Within SCAN, NbC in P-6m2 is found to have a D(E) averaged from about 0.2 eV below to about 0.2 eV above EF of 0.765 states/eV per atom and an average vF of 3.857 10⁵ m/s.
Within GGA-PBEsol, Li2IrOsO6 in #146 is found to have a D(E) averaged from about 0.2 eV below to about 0.2 eV above EF of 0.438 states/eV per atom.
LaCd4 in #139 (shear strain of +5.4% between the [100] and [001] directions) was studied in r²SCAN, where its D(E) averaged from about 0.2 eV below to about 0.2 eV above EF equals 0.698 states/eV per atom, its elastic strain energy equals 5.708 meV per atom and its shear stress σs equals 1.358 GPa.
Within r2SCAN+rVV10, Ge3C in #156 is found to have a D(E) averaged from about 0.2 eV below to about 0.2 eV above EF of 0.137 states/eV per atom.
Within revTPSS, NbRhCoAg in #47 ((001)-plane biaxial strain: +3%, cell clamped out of plane) is found to have a D(E) averaged from about 0.2 eV below to about 0.2 eV above EF of 0.284 states/eV per atom and an average vF of 3.560 10⁵ m/s.
GaBNP in #156 was studied in LDA, where its D(E) averaged from about 0.2 eV below to about 0.2 eV above EF equals 0.148 states/eV per atom.
In4NPSb2 in #160 was studied in LAK, where its D(E) averaged from about 0.2 eV below to about 0.2 eV above EF equals 0.151 states/eV per atom.
FeCo2CSn in P4/mmm (+0.75% biaxial strain in the (001) plane) was studied in GGA-PBE (remark: doubtful), where its D(E) averaged from about 0.2 eV below to about 0.2 eV above EF equals 0.655 states/eV per atom.
Within LDA, NiAgCu in #107 (pressure: 3 GPa) is found to have a D(E) averaged from about 0.2 eV below to about 0.2 eV above EF of 0.637 states/eV per atom and an average vF of 4.368 10⁵ m/s.
TaSi2 in I4/mmm was studied in optB88-vdW, where its D(E) averaged from about 0.2 eV below to about 0.2 eV above EF equals 0.291 states/eV per atom and its average vF equals 7.490 10⁵ m/s.
Within LDA, Sr2CrTiO6 in #225 is found to have a D(E) averaged from about 0.2 eV below to about 0.2 eV above EF of 0.352 states/eV per atom, a spin polarization near EF of 99.70 % and a highest spin magnetic moment among all atomic sites of 1.764 μB.
Within GGA-PBEsol, PtRu3GeSi3 in Pm (on the lattice of PtNi3GeSi3) is found to have a D(E) averaged from about 0.2 eV below to about 0.2 eV above EF of 0.619 states/eV per atom.